{"formula": "Ca5CdWO6F6", "sg": "P1", "xc": "r2SCAN", "self-trapping energy for holes [eV]": 1.12, "self-trapped hole level depth [eV]": 2.60}
{"formula": "NaSrHO", "sg": "P4/nmm", "xc": "r2SCAN", "self-trapping energy for holes [eV]": 0.47, "self-trapped hole level depth [eV]": 1.28}
{"formula": "SnF3", "sg": "C2/c", "xc": "r2SCAN", "self-trapping energy for holes [eV]": 1.51, "self-trapped hole level depth [eV]": 3.07}
{"formula": "K5NaLiAl3Ge2O12", "sg": "P1", "xc": "r2SCAN", "self-trapping energy for holes [eV]": 1.18, "self-trapped hole level depth [eV]": 2.46}
{"formula": "(HCl)(PF5)7", "sg": "Amm2", "xc": "r2SCAN+rVV10", "self-trapping energy for holes [eV]": 1.34, "self-trapped hole level depth [eV]": 3.46}
{"formula": "ErCuO2", "sg": "P63/mmc", "xc": "r2SCAN", "self-trapping energy for holes [eV]": 0.12, "self-trapped hole level depth [eV]": 1.01}
{"formula": "KNaTiO2(O2)", "sg": "Cc", "xc": "r2SCAN", "self-trapping energy for holes [eV]": 1.30, "self-trapped hole level depth [eV]": 2.73}
{"formula": "sulfuryl fluoride", "sg": "Fmm2", "xc": "r2SCAN+rVV10", "self-trapping energy for holes [eV]": 0.66, "self-trapped hole level depth [eV]": 1.61}
{"formula": "Ba2Sr3O(O2)4", "sg": "C2", "xc": "r2SCAN", "self-trapping energy for holes [eV]": 1.16, "self-trapped hole level depth [eV]": 2.54}
{"formula": "La3InO6", "sg": "Cmc21", "xc": "r2SCAN+rVV10", "self-trapping energy for holes [eV]": 0.46, "self-trapped hole level depth [eV]": 1.56}
{"formula": "La2O2(SO4)", "sg": "C2/c", "xc": "r2SCAN", "self-trapping energy for holes [eV]": 0.77, "self-trapped hole level depth [eV]": 2.15}
{"formula": "SiAs2O5", "sg": "Cmc21", "xc": "r2SCAN+rVV10", "self-trapping energy for holes [eV]": 0.53, "self-trapped hole level depth [eV]": 1.72}
{"formula": "KAgGeF6", "sg": "P312", "xc": "r2SCAN", "self-trapping energy for holes [eV]": 1.70, "self-trapped hole level depth [eV]": 3.62}
{"formula": "strontium hexafluorogermanate", "sg": "R-3", "xc": "r2SCAN", "self-trapping energy for holes [eV]": 1.60, "self-trapped hole level depth [eV]": 4.22}
{"formula": "barium fluoride", "sg": "P-62m", "xc": "r2SCAN", "self-trapping energy for holes [eV]": 1.58, "self-trapped hole level depth [eV]": 4.28}
{"formula": "NaSn2F9", "sg": "P-3c1", "xc": "r2SCAN", "self-trapping energy for holes [eV]": 1.86, "self-trapped hole level depth [eV]": 4.68}